DFT results

Crystal; Case; Functional; Remark; Rice-Wang change in the work of separation per solute atom (negative if embrittling) (solute on the CuAl2 fracture surface) [eV]; Change in the work of separation per area (solute on the CuAl2 fracture surface) [J/m²]
substitutional Mn on the Cu site at the coincidence-site interface of Al-terminated θ-CuAl2(001) and N-terminated WC-structured TaN(0001); one solute atom per 1.08 nm², matched at 3:15 surface cells, rotated by 15°, TaN strained by 0.1% and -3.7%; r²SCAN; "this method missed its lab check; an idealized interface, with no sites tried inside the TaN; the fracture surfaces are metastable; the conductor would break within itself first"; -0.20; -0.03